DFT results

[DFT (PBEsol)] orthorhombic ordered In0.5Al0.5P(010) (space group Pmc21, #26), 20.8 Å thick layer: IP = 5.34 eV
[DFT (PBE)] trigonal In5GaP3As3 (space group P31m, #157): formation energy from the elements = -0.24 eV/atom
[r2SCAN+rVV10] trigonal ordered MoSSe0.5Te0.5 (space group P3m1, #156): cell parameter a = 3.295 Å, cell parameter along the c axis = 26.05 Å
[rev-vdW-DF2] orthorhombic PtGe, arsenic substituting for germanium, substituted fraction x = 1/16: DOS within ~0.4 eV of E_F = 0.294 states/eV per atom
[DFT (PBE)] mitrofanovite Pt3Te4(10-11), 10.3 Å thick layer: DOS within ~0.2 eV of E_F = 0.526 states/eV per atom
[DFT (PBE)] orthorhombic Zn3O2S (space group Imm2, #44): formation energy from the elements = -1.16 eV/atom
[DFT (PBEsol)] orthorhombic In3SbBi2 (space group Pmm2, #25) (remark: doubtful): DOS within ~0.4 eV of E_F = 0.290 states/eV per atom
[DFT (PBEsol)] Co (space group Fm-3m), (001) surface, 15.6 Å film: average nearest-neighbour interatomic distance = 2.430 Å, film thickness (nucleus to nucleus) = 13.78 Å, separation of the closest pair of atoms = 2.405 Å